First-principles data

SrHfO$_3$ (#127) | PBE | lattice constant a: 5.781 Å | lattice constant c: 4.169 Å | density: 7.486 g/cm³ | mean distance to the nearest neighbour: 2.197 Å | mean distance from Sr to its 8 nearest neighbours: 2.767 Å [expt.: SrHfO3 (orthorhombic perovskite, Pnma): density = 7.6 g/cm³]
GeSi$_{13}$ (#1), In substitutional on Si (site 2 of 13), substituted fraction x = 1/26 | PBEsol | lattice constant a: 3.849 Å | lattice constant b: 6.721 Å | lattice constant c: 11.71 Å | mean distance from the doped site to its 4 nearest neighbours: 2.552 Å | change in volume per atom: 1.902 %
AgCu3O2 (R-3m) | r2SCAN | lattice constant a: 5.670 Å | lattice constant c: 9.127 Å
Pt$_6$ZnSn (#123), Al substitutional on Zn, substituted fraction x = 1/4 | PBE | lattice constant a: 5.648 Å | lattice constant c: 3.992 Å | mean distance from the doped site to its 12 nearest neighbours: 2.787 Å | change in volume per atom: -0.108 %